Calculated properties

compound, space group, theory, volume per atom [Å³/atom]
ordered Zn0.25Hg0.75Te, Amm2, PET-OMat-S (machine-learned potential), 35.0